Simulation summary

ZnHfN₂ (I-42d), neutral missing N atom, cell size N_atoms = 32; BEEF-vdW; M_tot per cell 0.999 Bohr magnetons; maximum site-projected spin moment 0.129 Bohr magnetons
zinc-blende GaN (F-43m), Cl substituting for N, 1 in 16; DFT-LDA (remark: doubtful); M_tot per cell 0.000 Bohr magnetons
ZrVI₆ (P-31m), Br atom occupying an I lattice site, 1 of 18 replaced; r2SCAN meta-GGA (remark: not the ground state); M_tot per cell 9 Bohr magnetons; maximum site-projected spin moment 2.646 Bohr magnetons
ScBi₂SbSe₆, P atom occupying a Se lattice site (site 2 of 6) in a sheet, 1 of 24 replaced; r2SCAN meta-GGA (remark: doubtful); M_tot per cell 0.498 Bohr magnetons; maximum site-projected spin moment 0.069 Bohr magnetons
LaGe2TaO8 (I-4), Ba substituting for La, 1 in 4; vdW-DF2 (remark: doubtful); M_tot per cell 0.338 Bohr magnetons; maximum site-projected spin moment 0.068 Bohr magnetons
rhombohedral aluminum carbide, Na atom occupying an Al lattice site (1-fold site), Na doping level: 2.78%; mTASK (remark: doubtful: the moment doesn't fit the electron count, so bands are partly filled on this k-mesh); M_tot per cell 1.775 Bohr magnetons; maximum site-projected spin moment 0.411 Bohr magnetons
CaIrO3-type magnesium metasilicate, Pd atom occupying a Mg lattice site, 1 of 12 replaced; r2SCAN meta-GGA; M_tot per cell 2 Bohr magnetons; maximum site-projected spin moment 1.282 Bohr magnetons
Ca₂MnBr₆ (P-31m), neutral missing Br atom, cell size N_atoms = 27; BEEF-vdW; M_tot per cell 14 Bohr magnetons; maximum site-projected spin moment 4.448 Bohr magnetons
Li₂CoGeS₄ (Pc), P atom occupying a S lattice site (site 1 of 4), 1 of 16 replaced; r2SCAN meta-GGA; M_tot per cell 13 Bohr magnetons; maximum site-projected spin moment 2.421 Bohr magnetons
nordenskiöldine (CaB₂SnO₆), neutral missing Ca atom, cell size N_atoms = 40; r²SCAN+D3(BJ); M_tot per cell 2 Bohr magnetons; maximum site-projected spin moment 0.130 Bohr magnetons
K₂FeCuC₆N₆ (P-1), neutral missing K atom, cell size N_atoms = 32; rev-vdW-DF2+U; M_tot per cell 3.001 Bohr magnetons; maximum site-projected spin moment 1.040 Bohr magnetons
rutile tin dioxide, As atom occupying an O lattice site, 1 of 16 replaced; PBEsol+SOC (remark: doubtful: the k-mesh, or the interpolation on it, may be too coarse); M_tot per cell 0.924 Bohr magnetons